C (R-3m), two-dimensional crystal, 2 layers | rev-vdW-DF2 (remark: doubtful) | WF: 4.43 eV [experiment: C (graphene): work function = 4.5 eV (monolayer, neutral graphene)]
tin zinc selenide SnZnSe$_{2}$ (R3m), two-dimensional crystal, 2 layers | rev-vdW-DF2 (remark: doubtful) | E$_{vac}$ − E$_{CBM}$: 5.77 eV